Calculated properties

Calculations on an O atom (bonded to 1 Ga and 2 Zn; 3.22 Å from the defect) at an O vacancy holding two H (charge 0; as two H on metals; the missing O was bonded to 2 In, 1 Ga and 1 Zn; nearest metals Ga at 2.1 Å, In at 2.2 Å, Zn at 2.3 Å, In at 2.5 Å and Zn at 3.2 Å) in amorphous form of InGaZnO4 with LAK on r2SCAN geometries (remark: such values missed their lab check; a learned potential made the glass) yield a ¹⁷O NMR quadrupolar coupling parameter C_Q of 4.59 MHz.
Calculations on an O atom (bonded to 4 Zn; 3.04 Å from the defect) at an O vacancy holding two H (charge +2; as one H on metal and a hydroxyl; the missing O was bonded to 1 In, 1 Ga and 2 Zn; nearest metals Ga at 1.9 Å, Zn at 2.0 Å, Zn at 2.2 Å, In at 3.1 Å and Ga at 3.5 Å) in amorphous InGaZnO_x (In/Ga/Zn molar ratio 1/3/6) with r²SCAN (remark: such values missed their lab check; a learned potential made the glass) yield a ¹⁷O NMR quadrupolar coupling parameter C_Q of 1.70 MHz and an EFG asymmetry parameter η of 0.08.
With LAK on r2SCAN geometries, we obtain for an O atom (bonded to 3 In and 1 Zn; 3.17 Å from the defect) at interstitial H (charge -1; as H on metal; nearest metals In at 1.8 Å, In at 2.1 Å, Zn at 2.6 Å, Ga at 3.1 Å and In at 3.2 Å) in amorphous InGaZnO_x (In/Ga/Zn molar ratio 3/1/2) (remark: such values missed their lab check; a learned potential made the glass; usually not the lowest form at this charge) a ¹⁷O NMR quadrupolar coupling parameter C_Q of -2.04 MHz.
With LAK on r2SCAN geometries, we obtain for an O atom (bonded to 3 In and 1 Ga at 2.09 to 2.24 Å) in amorphous InGaZnO_x (In/Ga/Zn molar ratio 10/1/1) (melt-quench model no. 4, without defects) (remark: such values missed their lab check; a learned potential made the glass; the sign means little, as η is near 1) a ¹⁷O NMR quadrupolar coupling parameter C_Q of 1.93 MHz.
With HSE06 on r2SCAN geometries, we obtain for an O atom (bonded to 3 Ga at 1.87 to 1.96 Å) in amorphous form of Ga2O3 (melt-quench model no. 3, without defects) (remark: such values missed their lab check; a learned potential made the glass) a ¹⁷O NMR quadrupolar coupling parameter C_Q of 4.57 MHz.
With HSE06 on r2SCAN geometries, we obtain for an O atom (bonded to 1 In and 2 Ga; 2.72 Å from the defect) at an O vacancy (charge 0; the missing O was bonded to 2 In and 1 Ga; nearest metals In at 1.6 Å, In at 1.8 Å, In at 2.7 Å, Ga at 2.8 Å and Ga at 3.4 Å) in amorphous InGaZnO_x (In/Ga/Zn molar ratio 2/1/1) (remark: such values missed their lab check; a learned potential made the glass) a ¹⁷O NMR quadrupolar coupling parameter C_Q of 4.93 MHz.
Calculations on an O atom (bonded to 1 In, 1 Ga and 1 Zn; 2.84 Å from the defect) at interstitial H (charge -1; as H on metal; nearest metals Zn at 1.6 Å, Ga at 1.9 Å, Zn at 2.3 Å, Ga at 2.8 Å and Ga at 3.0 Å) in amorphous InGaZnO_x (In/Ga/Zn molar ratio 2/3/1) with r²SCAN (remark: such values missed their lab check; a learned potential made the glass; usually not the lowest form at this charge) yield a ¹⁷O NMR quadrupolar coupling parameter C_Q of 4.19 MHz and an EFG asymmetry parameter η of 0.57.
Calculations on an O atom (bonded to 1 In and 3 Ga at 1.82 to 2.50 Å) in amorphous In-Ga-Zn oxide (In:Ga:Zn = 1:1:2) (defect-free, quenched sample 4) with r2SCAN with semicore states (remark: such values missed their lab check; a learned potential made the glass) yield a ¹⁷O NMR quadrupolar coupling parameter C_Q of -3.36 MHz.
Calculations on an O atom (bonded to 3 In and 1 Zn; to 3 In and 2 Zn without the defect; 3.08 Å from the defect) at an O vacancy holding two H (charge 0; as two H on metals; the missing O was bonded to 1 In and 3 Zn; nearest metals Zn at 1.9 Å, Zn at 2.1 Å, Zn at 2.3 Å, In at 2.6 Å and Zn at 3.1 Å) in amorphous In-Ga-Zn oxide (In:Ga:Zn = 1:1:4) with LAK on r2SCAN geometries (remark: such values missed their lab check; a learned potential made the glass) yield a ¹⁷O NMR quadrupolar coupling parameter C_Q of -0.84 MHz.